DFT results

We ran ωB97M-V//r²SCAN+rVV10 on HfCl4 adsorbed on a full inhibitor layer of butanethiol (bound by BuSH → C4H9S* + H*; 0.7 per nm²) on dehydrated a-SiO<sub>2</sub> (1.4 free OH nm⁻², strained and exposed Si) (in-plane cell area 1.45 nm²) (remark: not checked against measurements; one patch of a glass that a learned potential made; the slab has a lower form) and found that its non-dissociative adsorption energy (negative if bound) is -1.16 eV.
When WOCl4 adsorbed on a full inhibitor layer of butanethiol (bound by BuSH → C4H9* + S* + ½ H2; 2.7 per nm²) on clean tungsten (110) surface (in-plane cell area 1.48 nm²) is calculated with optB88-vdW//r²SCAN+rVV10 (remark: not checked against measurements; the adsorbed precursor is ionized, so this holds only at about one per cell), the non-dissociative adsorption energy (negative if bound) is -1.60 eV.
We ran HSE06-D3(BJ)//r²SCAN+rVV10 on tricarbonyl(trimethylenemethane)ruthenium adsorbed on a full inhibitor layer of butanoic acid (bound by nPrCOOH + NH2* → C4H7O2* + NH3; 4.3 per nm²) on amorphous Si<sub>3</sub>N<sub>4</sub> with 4.3 NH<sub>2</sub> and 4.3 NH per 100 Å² of surface (in-plane cell area 1.16 nm²) (remark: not checked against measurements; one patch of a glass that a learned potential made; the slab has a lower form) and found that its non-dissociative adsorption energy (negative if bound) is -0.63 eV.